Calculated properties

Calculations on PtPdVSi (Pmc2_1, No. 26) with LAK (remark: doubtful: it includes the strain energy of another functional's geometry) yield a ΔH_f of -0.3 eV atom⁻¹.